Computed values

compound; system; method; remark; IAO atomic charge of oxygen in the electronic ground state [e]
HfO2/SiO2/Si(001) stack with La doping in the dielectric; "O atom (bonded to 3 Hf at 2.04 to 2.18 Å; 0.9 Å into the amorphous HfO2 from the SiO2/HfO2 interface nearest the channel's upper face) in a stack"; HSE06; one small model of the interface; -0.81